Cd8S6TeSe (Pm) by DFT (PBEsol) -> hole mass (harmonic mean over directions) 0.278 m_e, median energy of the optical transitions 4.958 eV
Cd3NiPdPtZr3 (P-62m) by MACE-MPA-0 (machine-learned potential) -> shear modulus (Hill average) 29.92 GPa, Young's modulus (Hill average) 82.65 GPa, elastic constant C11 155.6 GPa, elastic constant C12 105.1 GPa, elastic constant C13 103.3 GPa, elastic constant C33 122.9 GPa